Crystal & Case & Functional & Remark & Result \\
\hline
isolated neutral Ge–Nb atom pair & lowest electronic state found, relative to the separate atoms & scalar-relativistic r2SCAN & not checked against measurements & interatomic potential energy U(r) at r = 0.7 Å 614.8 eV; interatomic potential energy U(r) at r = 0.8 Å 368.9 eV; interatomic potential energy U(r) at r = 0.9 Å 232.3 eV; interatomic potential energy U(r) at r = 1 Å 149.7 eV; interatomic potential energy U(r) at r = 1.1 Å 97.18 eV; interatomic potential energy U(r) at r = 1.2 Å 62.59 eV \\
isolated neutral Ar–Pb atom pair & lowest electronic state found, relative to the separate atoms & scalar-relativistic ωB97M-V & not checked against measurements; lacks spin-orbit coupling, which matters here & interatomic potential energy U(r) at r = 1.6 Å 19.86 eV; interatomic potential energy U(r) at r = 1.8 Å 9.609 eV; interatomic potential energy U(r) at r = 2 Å 4.609 eV; interatomic potential energy U(r) at r = 2.2 Å 2.155 eV; interatomic potential energy U(r) at r = 2.4 Å 0.953 eV; interatomic potential energy U(r) at r = 2.6 Å 0.376 eV \\
an isolated pair of neutral Se and Pt atoms & lowest electronic state found, relative to the separate atoms & scalar-relativistic LDA & not checked against measurements & interatomic potential energy U(r) at r = 0.35 Å 9055.2 eV; interatomic potential energy U(r) at r = 0.4 Å 6216.3 eV; interatomic potential energy U(r) at r = 0.45 Å 4385.0 eV; interatomic potential energy U(r) at r = 0.5 Å 3125.8 eV; interatomic potential energy U(r) at r = 0.6 Å 1635.8 eV; interatomic potential energy U(r) at r = 0.7 Å 920.6 eV \\
an isolated pair of neutral Cr and Ba atoms & lowest electronic state found, relative to the separate atoms & scalar-relativistic CCSD(T) & not checked against measurements & interatomic potential energy U(r) at r = 0.9 Å 257.7 eV; interatomic potential energy U(r) at r = 1 Å 161.7 eV; interatomic potential energy U(r) at r = 1.1 Å 104.8 eV; interatomic potential energy U(r) at r = 1.2 Å 69.72 eV; interatomic potential energy U(r) at r = 1.3 Å 45.89 eV; interatomic potential energy U(r) at r = 1.4 Å 30.41 eV \\
isolated neutral Ca–V atom pair & lowest electronic state found, relative to the separate atoms & scalar-relativistic ωB97M-V & not checked against measurements & interatomic potential energy U(r) at r = 0.5 Å 919.4 eV; interatomic potential energy U(r) at r = 0.6 Å 538.0 eV; interatomic potential energy U(r) at r = 0.7 Å 307.5 eV; interatomic potential energy U(r) at r = 0.8 Å 180.6 eV; interatomic potential energy U(r) at r = 0.9 Å 114.4 eV; interatomic potential energy U(r) at r = 1 Å 75.04 eV \\
isolated neutral K–I atom pair & lowest electronic state found, relative to the separate atoms & scalar-relativistic ωB97M-V & not checked against measurements & interatomic potential energy U(r) at r = 0.25 Å 10360.8 eV; interatomic potential energy U(r) at r = 0.3 Å 6796.1 eV; interatomic potential energy U(r) at r = 0.35 Å 4585.9 eV; interatomic potential energy U(r) at r = 0.4 Å 3225.7 eV; interatomic potential energy U(r) at r = 0.45 Å 2352.1 eV; interatomic potential energy U(r) at r = 0.5 Å 1768.3 eV \\
isolated neutral Ti–Lu atom pair & lowest electronic state found, relative to the separate atoms & scalar-relativistic Hartree-Fock & not checked against measurements & interatomic potential energy U(r) at r = 1.3 Å 39.32 eV; interatomic potential energy U(r) at r = 1.4 Å 26.66 eV; interatomic potential energy U(r) at r = 1.5 Å 18.31 eV; interatomic potential energy U(r) at r = 1.6 Å 12.85 eV; interatomic potential energy U(r) at r = 1.8 Å 6.618 eV; interatomic potential energy U(r) at r = 2 Å 3.502 eV \\
isolated neutral Cr–Kr atom pair & lowest electronic state found, relative to the separate atoms & scalar-relativistic MP2 & not checked against measurements & interatomic potential energy U(r) at r = 0.9 Å 191.1 eV; interatomic potential energy U(r) at r = 1 Å 121.3 eV; interatomic potential energy U(r) at r = 1.1 Å 80.84 eV; interatomic potential energy U(r) at r = 1.2 Å 53.22 eV; interatomic potential energy U(r) at r = 1.3 Å 35.56 eV; interatomic potential energy U(r) at r = 1.4 Å 24.04 eV \\
isolated neutral Mn–Rb atom pair & lowest electronic state found, relative to the separate atoms & scalar-relativistic PBE0 & not checked against measurements & interatomic potential energy U(r) at r = 3.25 Å 0.033 eV; interatomic potential energy U(r) at r = 3.5 Å -0.124 eV \\
an isolated pair of neutral In and Sn atoms & lowest electronic state found, relative to the separate atoms & scalar-relativistic r2SCAN & not checked against measurements & interatomic potential energy U(r) at r = 2.4 Å -1.445 eV \\
isolated neutral Cl–Lu atom pair & lowest electronic state found, relative to the separate atoms & scalar-relativistic MP2 & not checked against measurements & interatomic potential energy U(r) at r = 2 Å -4.544 eV \\
isolated neutral Fe–Sr atom pair & lowest electronic state found, relative to the separate atoms & scalar-relativistic r2SCAN & not checked against measurements & interatomic potential energy U(r) at r = 0.6 Å 906.0 eV; interatomic potential energy U(r) at r = 0.7 Å 528.3 eV; interatomic potential energy U(r) at r = 0.8 Å 300.2 eV; interatomic potential energy U(r) at r = 0.9 Å 173.9 eV; interatomic potential energy U(r) at r = 1 Å 103.9 eV; interatomic potential energy U(r) at r = 1.1 Å 63.48 eV \\
an isolated pair of neutral Lu and Pt atoms & lowest electronic state found, relative to the separate atoms & scalar-relativistic r2SCAN & not checked against measurements & interatomic potential energy U(r) at r = 1 Å 275.5 eV \\
isolated neutral Rb–Au atom pair & lowest electronic state found, relative to the separate atoms & scalar-relativistic MP2 & not checked against measurements & interatomic potential energy U(r) at r = 1.1 Å 155.2 eV; interatomic potential energy U(r) at r = 1.2 Å 99.43 eV; interatomic potential energy U(r) at r = 1.3 Å 64.30 eV; interatomic potential energy U(r) at r = 1.4 Å 41.70 eV; interatomic potential energy U(r) at r = 1.5 Å 26.96 eV; interatomic potential energy U(r) at r = 1.6 Å 17.26 eV \\
isolated neutral Be–Y atom pair & lowest electronic state found, relative to the separate atoms & scalar-relativistic CCSD(T) & not checked against measurements & interatomic potential energy U(r) at r = 0.8 Å 92.65 eV; interatomic potential energy U(r) at r = 0.9 Å 60.58 eV; interatomic potential energy U(r) at r = 1 Å 39.61 eV; interatomic potential energy U(r) at r = 1.1 Å 26.10 eV; interatomic potential energy U(r) at r = 1.2 Å 17.53 eV; interatomic potential energy U(r) at r = 2 Å 1.244 eV \\
isolated neutral Se–Bi atom pair & lowest electronic state found, relative to the separate atoms & scalar-relativistic ωB97M-V & not checked against measurements & interatomic potential energy U(r) at r = 0.35 Å 9681.7 eV; interatomic potential energy U(r) at r = 0.4 Å 6696.7 eV; interatomic potential energy U(r) at r = 0.45 Å 4727.4 eV; interatomic potential energy U(r) at r = 0.5 Å 3372.6 eV; interatomic potential energy U(r) at r = 0.6 Å 1821.7 eV; interatomic potential energy U(r) at r = 0.7 Å 1063.2 eV \\